Calculated properties

With VASP (PBEsol), we obtain for a cubic GaN crystal with 10^20.3 magnesium atoms per cubic centimeter, grown at 1200 °C and anion share 1 in a hydrogen ambient of 10^−1 bar and subsequently heat-treated at 900 °C (remark: hydrogen from H2 or its compound with the anion, whichever gives it the lower chemical potential) an acceptor ionization energy of 0.127 eV.
With HSE06 defect energies with PBEsol corrections, we obtain for a crystal of Cu2O grown at anion share 0.8 and a temperature of 750 °C, with lithium doping of 10^16.6 per cm³ an acceptor ionization energy of 0.145 eV and a log10 of the compensating charge concentration in cm⁻³ of 12.73.